DFT results

## 4H-carborundum (P63mc), fluorine-on-carbon substitution complexed with a vanadium-on-silicon substitution, 4H polytype, charge +3, spin 1/2, on the quasi-cubic site of C and the quasi-cubic site of Si, about C1 symmetry, nucleus: C with 3 Si at 1.86 to 1.87 Å and 1 V at 1.96 Å, 1.96 Å from the atom with the most spin
DD-PBE0 on HSE06 geometries results
carbon-13 contact hyperfine coupling: -12.5 MHz
¹³C anisotropic hyperfine parameter b (A∥ = a + 2b): 3.66 MHz
atomic spin population (Voronoi partitioning): 0.024 electrons

## diamond (carbon), beryllium-carbon pair (Be_{C}–C_{i}), charge -1, spin 1/2, about C1 symmetry, nucleus: C with 4 C at 1.45 to 1.58 Å, 2.15 Å from the atom with the most spin
r2SCAN on HSE06 geometries results
remark: this charge is never the stable one; in a test radical the isotropic part was over 25% off the all-electron value
carbon-13 contact hyperfine coupling: 80.6 MHz
¹³C anisotropic hyperfine parameter b (A∥ = a + 2b): 5.52 MHz

## wurtzite aluminium nitride, carbon-hafnium pair (C_{N}–Hf_{Al}), charge -1, spin 1/2, about Cs symmetry, nucleus: C with 3 Al at 1.90 to 1.91 Å and 1 Hf at 2.05 Å, part of the defect, 2.05 Å from the atom with the most spin
PBEsol on HSE06 geometries results
remark: rough, as it's sensitive to the k-mesh
carbon-13 contact hyperfine coupling: 12.0 MHz
¹³C anisotropic hyperfine parameter b (A∥ = a + 2b): 0.80 MHz

## h-boron nitride (P63/mmc), carbon-vacancy pair (C_{B}–Va_{N}), at the measured lattice, charge -1, spin 1/2, about C1 symmetry, nucleus: C with 2 B at 1.55 to 1.71 Å and 1 N at 1.60 Å, part of the defect and with the most spin
r2SCAN on HSE06 geometries results
remark: this charge is never the stable one; in a test radical the isotropic part was over 25% off the all-electron value
carbon-13 contact hyperfine coupling: 134 MHz
¹³C anisotropic hyperfine parameter b (A∥ = a + 2b): 60.7 MHz